DFT results

orthorhombic ruthenium tetraboride (Pnnm, No. 58) by revTPSS -> calculated bandgap energy 0.00 eV
rhombohedral ordered CdS0.8Se0.2 (R3m, No. 160), under an applied pressure of 6 GPa by GGA-PBE -> calculated bandgap energy 0.85 eV